First-principles data

With PET-OMat-S (machine-learned potential), we obtain for rhombohedral RbSbTe2 (space group R-3m) a lowest optical phonon at the zone centre (negative if imaginary) of 52.32 cm⁻¹.
With MACE-MPA-0+D3(BJ) (machine-learned potential), we obtain for Ca3Sb2S4Te2 (space group R-3m) (+1.5% biaxial strain in the (0001) plane, other dimensions held) a lowest optical phonon at the zone centre (negative if imaginary) of 26.47 cm⁻¹.
With SevenNet-l3i5+D3(BJ) (machine-learned potential), we obtain for trigonal Na6OSe2 (space group P-3m1) a lowest optical phonon at the zone centre (negative if imaginary) of -39.86 cm⁻¹.
Calculations on Y3CoNi2 (space group P4/mmm) with HSE06 yield a lowest optical phonon at the zone centre (negative if imaginary) of 74.40 cm⁻¹.
With LDA, we obtain for orthorhombic TlLiNa2I4 (space group Cmmm) (+1% biaxial strain in the (010) plane) a lowest optical phonon at the zone centre (negative if imaginary) of 32.25 cm⁻¹, a mean electronic relative permittivity of 4.621 and a long-wavelength refractive index (mean over directions) of 2.150.
With PBEsol, we obtain for monoclinic GaInSTe2 (space group Cc) (-1.5% biaxial strain in the (001) plane) a lowest optical phonon at the zone centre (negative if imaginary) of 35.38 cm⁻¹.
With LDA, we obtain for tetragonal Ga2ZrSi (space group P4/mmm) a lowest optical phonon at the zone centre (negative if imaginary) of -139.0 cm⁻¹.
Calculations on cubic CaNaSb (space group F-43m) with PBEsol yield a lowest optical phonon at the zone centre (negative if imaginary) of 154.4 cm⁻¹, a mean lattice thermal conductivity at 300 K of 4.955 W/(m K) and a mean lattice thermal conductivity at 300 K with a single isotope of each element of 4.989 W/(m K).
With PET-MAD-S 1.6 (machine-learned potential), we obtain for monoclinic SnInCu10 (space group C2/m) a lowest optical phonon at the zone centre (negative if imaginary) of 49.98 cm⁻¹.
Calculations on wolframite indium orthotantalate (+1% biaxial strain in the (001) plane) with PET-OMat-S (machine-learned potential) yield a lowest optical phonon at the zone centre (negative if imaginary) of 101.9 cm⁻¹.
Calculations on orthorhombic WFeB4 (space group Immm) with HSE06 (remark: doubtful) yield a lowest optical phonon at the zone centre (negative if imaginary) of 162.8 cm⁻¹.
Calculations on tetragonal Zr2P2S (space group I4/mmm) with PET-MAD-S 1.6 (machine-learned potential) yield a lowest optical phonon at the zone centre (negative if imaginary) of 77.04 cm⁻¹.